Simulation summary

PBEsol gives Bi₃Au₂ (space group P6₃/mmc) (remark: without LO-TO splitting) a highest zone-center phonon frequency of 121 cm⁻¹.
r²SCAN gives K2YAsO4 (space group P2/m) a mean distance from the K site to its 6 nearest neighbours of 2.734 Å.
vdW-DF3-opt2 gives CuPtAsO (space group P4/nmm) (remark: doubtful) a density of states within about 0.2 eV of the Fermi level of 0.482 states/eV per atom.
r²SCAN predicts that ordered Mg₀.₅Cd₀.₅CoTe₂ (space group I-4m2) has a volume of 23.4 Å³ per atom.
rev-vdW-DF2 predicts that H₂Zn₂O₃ (space group P-3m1) has a bulk modulus of 68 GPa.
rev-vdW-DF2 predicts that HgPbSe₂ (space group Amm2) (at 2 GPa) has a volume of 25.2 Å³ per atom.
SevenNet-l3i5+D3(BJ) (machine-learned potential) predicts that C20H14N2O8 (space group P-1) (at 4 GPa) (remark: without LO-TO splitting) has a highest zone-center phonon frequency of 3253 cm⁻¹.
r²SCAN predicts that YbRbBr₃ (space group Pm-3m) has a Poisson's ratio (Hill average) of 0.272, a longitudinal speed of sound in a polycrystal of 3.065 km/s, a transverse speed of sound in a polycrystal of 1.715 km/s and an elastic Debye temperature of 173.2 K.
PET-OMat-S (machine-learned potential) predicts that Ni₅MoSi₆ (space group P4mm) has a lowest optical phonon at the zone centre (negative if imaginary) of 87.60 cm⁻¹.
PBEsol+DMFT gives Nb2WSi3C6 (space group P3m1) a largest lasting moment of a d shell in the paramagnet of 0.061 μB, a largest instantaneous moment of a d shell of 1.664 μB and a mass enhancement of the quasiparticles of 1.030.
r²SCAN predicts that ordered NaBr₀.₅I₀.₅ (space group P4/mmm) has a formation energy of -1.73 eV per atom.
r²SCAN+D3(BJ) gives Ge₂TeSe₆ (space group P-31m) a density of 5.531 g/cm³, a mean distance to the nearest neighbour of 2.595 Å, a lattice constant a of 6.426 Å, a lattice constant c of 6.269 Å and a mean distance from the Ge site to its 6 nearest neighbours of 2.573 Å.
PBEsol+D3(BJ)-ATM predicts that CIN (space group Pmmn) has a volume of 24.4 Å³ per atom.
r²SCAN gives pyrochlore scandium pyrogermanate a volume of 10.1 Å³ per atom.
MS-PBEl gives LiCo3C (space group Pm-3m) a net magnetic moment of 0.92 μB per atom.
PBEsol predicts that Cd2SSe (space group R-3m) has a theoretical band gap of 0.00 eV.